Calculated properties

Task: estimate the PBE0@PBE result for a free-standing 2D crystal of ordered AlSe0.5S0.5 (R3m, no. 160) (number of layers: 1).
Answer: calculated bandgap 3.5 eV

Q: What does GGA-PBEsol give for the (11-20) surface of MgS2 (R-3m) (9.8 Å film)?
A: The calculated bandgap is 1.0 eV.

Task: estimate the GGA-PBEsol result for ZnGeTe3 (Pm, no. 6).
Answer: calculated bandgap 0.0 eV

Task: estimate the HSE result for a (110) thin film of ZnSe (film thickness ~12 Å).
Answer: calculated bandgap 2.7 eV